DFT results

[r2SCAN meta-GGA] In2O3:Y (Ia-3, [Y] = 4.8×10²⁰ cm⁻³, 1.56% of In sites), neutral periodic dopants (6 O neighbours), undoped r2SCAN lattice, 2 site symmetry (remark: not checked against measurements; another form is close in energy, and other methods may prefer it): mean nearest-neighbor distance of Y = 2.251 Å, shortest nearest-neighbor distance of Y = 2.199 Å, longest nearest-neighbor distance of Y = 2.302 Å, displacement of Y from the lattice site = 0.00 Å, mean nearest-neighbor distance of the replaced atom in the undoped host = 2.189 Å, mean linear lattice strain if the cell were freed = 0.075 %